amorphous InGaZnO4, Ga atom (neighbours O at 1.83, 1.85, 1.86 and 1.88 Å; nearest metal Zn at 2.83 Å; 2.54 Å from the defect) at interstitial H (charge 0; as H on metal; nearest metals Zn at 1.8 Å, Ga at 2.5 Å, Ga at 2.6 Å, Ga at 2.8 Å and Zn at 2.9 Å)
functional: HSE06 on r2SCAN geometries
remark: a learned potential made the glass; the structure isn't a minimum in HSE06; this form is never the stable one in HSE06
net s spin on the atom (in its PAW sphere): -0.002 electrons
net p spin on the atom (in its PAW sphere): -0.003 electrons
net d spin on the atom (in its PAW sphere): 0.000 electrons